First-principles data

Within GFN1-xTB (tight binding), Co₃Ni₂Si₁₀ (cobalt nickel silicide) (space group C2/m) (uniaxial strain ∥ [001]: +2%) is found to have an energy relative to the unstrained cell of 2.229 meV/atom and a uniaxial stress, positive in tension of 2.360 GPa. In the lab, unstrained Ga0.5In0.5Sb (alloy, F-43m) shows a band gap of 0.43 eV. Within r2SCAN meta-GGA, CuPt-ordered InGaSb₂ (space group R3m) (uniaxial strain ∥ [112̄0]: +2%) (remark: doubtful: the gap is so narrow that the bands may be crossed or inverted) is found to have a calculated smallest direct gap of 0.069 eV. Cs₂TaNbO₆ (cesium tantalum niobium oxide) (space group Pmm2) was studied in GGA-PBEsol (remark: doubtful: it includes the strain energy of another functional's geometry), where its energy of formation equals -2.56 eV per atom. the Nb-Mo-Ru-Co compound NbMoRuCo (space group Pmmm) ((100) plane strained biaxially by +1%) was studied in GGA-PBE, where its calculated band gap equals 0.00 eV.